Simulation summary

TiAu₂ (space group I4/mmm), (100)-plane biaxial strain: +2.4%
functional: PBEsol
lowest zone-centre optic mode frequency (negative when imaginary): 114.0 1/cm

BiSbAlS₄Cl (space group Cm)
functional: HSE06+D3(BJ)
lowest zone-centre optic mode frequency (negative when imaginary): 53.85 1/cm

Zr₂Ir₂BiSb (space group P4̄m2)
functional: r2SCAN
lowest zone-centre optic mode frequency (negative when imaginary): 93.32 1/cm

SrCaOTe (space group P63mc)
functional: HISS
lowest zone-centre optic mode frequency (negative when imaginary): 47.89 1/cm

SrAg2GaIn (space group Imm2)
functional: PBEsol
lowest zone-centre optic mode frequency (negative when imaginary): 51.45 1/cm
electron-phonon coupling strength λ: 0.533
electron mean free path at 300 K: 6.527 nm

In₃Ga₃P₄Sb₂ (space group P3m1)
functional: PET-MAD-S 1.6 (machine-learned potential)
lowest zone-centre optic mode frequency (negative when imaginary): 28.12 1/cm

skippenite (Bi₂Se₂Te), (0001)-plane biaxial strain: -1.5%
functional: r2SCAN+D3(BJ)
lowest zone-centre optic mode frequency (negative when imaginary): 42.46 1/cm

RbC₂O₂ (space group C2/m), at the lattice parameters of CsC₂O₂
functional: PBEsol
lowest zone-centre optic mode frequency (negative when imaginary): 46.68 1/cm
orientationally averaged electronic relative permittivity ε_r,∞: 2.479
orientationally averaged refractive index in the long-wavelength limit: 1.575

MgHfZnGa (space group Pmmm), on the lattice of MgTiZnGa
functional: r2SCAN
lowest zone-centre optic mode frequency (negative when imaginary): 134.1 1/cm

ReAlPb (space group I4mm)
functional: SOGGA
lowest zone-centre optic mode frequency (negative when imaginary): 110.7 1/cm

Sc4Au6CuAg (space group I4mm)
functional: SevenNet-0 (machine-learned potential)
lowest zone-centre optic mode frequency (negative when imaginary): 24.95 1/cm

Ca2GaAl (space group R3m)
functional: HSE06+D3(BJ)
remark: doubtful: differences from other cells or methods may come from unequal k-meshes, smearings or other settings
lowest zone-centre optic mode frequency (negative when imaginary): 74.94 1/cm

CsIrTe₂ (space group R3̄m)
functional: SevenNet-l3i5 (machine-learned potential)
lowest zone-centre optic mode frequency (negative when imaginary): 45.61 1/cm

TiS₂ (space group P2₁/c)
functional: CHGNet 0.3.0 (machine-learned potential)
lowest zone-centre optic mode frequency (negative when imaginary): 90.58 1/cm

TaIr₂B₄ (space group Immm), at the lattice parameters of TaCo₂B₄
functional: PET-OMat-S (machine-learned potential)
lowest zone-centre optic mode frequency (negative when imaginary): 127.1 1/cm

HfCuGe (space group P6₃/mmc)
functional: HSE06
lowest zone-centre optic mode frequency (negative when imaginary): 60.33 1/cm